When an O atom (bonded to 3 Ga; to 1 In and 3 Ga without the defect; 2.79 Å from the defect) at an O vacancy (charge +2; the missing O was bonded to 1 In, 1 Ga and 1 Zn; nearest metals Ga at 2.3 Å, In at 2.5 Å, Zn at 2.7 Å, Ga at 2.7 Å and Ga at 3.2 Å) in amorphous-phase InGaZnO4 is calculated with HSE06 on r2SCAN geometries (remark: such values missed their lab check; a learned potential made the glass), the quadrupole coupling C_Q of ¹⁷O is 3.92 MHz.
We ran rev-vdW-DF2 on the reaction Al(CH3)(Cp)* → Al(Cp)* + CH3* on Al-terminated RuAl(100) (remark: this method missed its lab check; the saddle has no imaginary mode on a rigid slab) and found that its activation barrier from the adsorbed reactant is 0.56 eV.
We ran HSE06-D3(BJ)//r2SCAN+rVV10 on the reaction O-[C5H13O2Si]* + Hf(OtBu)4 → O-Hf(OtBu)3* + [C5H13O2Si]OtBu (Hf(OtBu)4 = tetrakis(tert-butoxo)hafnium) at a full inhibitor layer of trimethoxy(propyl)silane (bound by Si(nPr)(OMe)3 + H* → SiC5H13O2* + CH4O; 2.8 per nm²), less one molecule per cell, on amorphous SiO2 with 4.1 OH per nm² (1.45 nm² cell) (remark: not checked against measurements; an unconfirmed saddle; one patch of a glass that a learned potential made; the slab has a lower form) and found that its transition-state energy (relative to the separated reactants) is 1.64 eV.
We ran r2SCAN+rVV10 on wurtzite AlN with In on 16.7% of the cation sites ((0001) film at +2% biaxial strain, one quasi-random Al40In8N48 cell) (remark: not checked against measurements) and found that its longitudinal sound speed along c at open circuit is 9.22 km/s.
When a surface Al atom (bonded to 3 N and 2 F; 1.7 Å below the adsorbate-free surface's top heavy atom) beside reacted SiCl4 (split into Cl3Si (on F) and Cl (on Al)) on AlN(0001) with 75% F coverage relative to the top-layer Al sites (adsorbate coverage of 1.00 per nm²) is calculated with PBEsol ΔSCF on r2SCAN+rVV10 geometries (remark: its lab check passed, but had no case like this; the slab has an unscreened polarization field; the slab's own field lowers the top's lines by roughly 0.55 eV against the substrate's; other products may be lower), the core-level Al 2p3/2 binding-energy shift (relative to the substrate's own line) is 0.83 eV.
We ran HSE06 on r2SCAN geometries on an O atom (bonded to 1 In, 1 Ga and 2 Zn; 3.38 Å from the defect) at an O vacancy (charge 0; the missing O was bonded to 1 In, 1 Ga and 2 Zn; nearest metals Ga at 1.7 Å, Zn at 1.8 Å, Zn at 1.9 Å, In at 2.6 Å and Ga at 3.3 Å) in non-crystalline In–Ga–Zn oxide with [In]:[Ga]:[Zn] = 3:1:2 (remark: such values missed their lab check; a learned potential made the glass) and found that its quadrupole coupling C_Q of ¹⁷O is -2.73 MHz.
We ran DFT-r2SCAN on an O atom (bonded to 2 In and 1 Zn at 1.99 to 2.05 Å) in non-crystalline In–Ga–Zn oxide with [In]:[Ga]:[Zn] = 10:1:1 (quenched structure 2, no defects) (remark: such values missed their lab check; a learned potential made the glass) and found that its quadrupole coupling C_Q of ¹⁷O is 4.60 MHz and its field-gradient asymmetry η is 0.61.
When the fcc Cu(111) / D023 Al3Zr(114) junction (stacking from bottom to top, 22:2 coincidence cell, strain ≤ 2.1%, close-packed rows rotated by 7° from one crystal to the next) is calculated with DFT-r2SCAN (remark: an idealized interface), the interlayer spacing (between the lower Cu and the upper Al3Zr) is 2.21 Å, the shortest Cu-Al distance (between the lower Cu and the upper Al3Zr) is 2.38 Å and the shortest Cu-Zr distance (between the lower Cu and the upper Al3Zr) is 2.55 Å.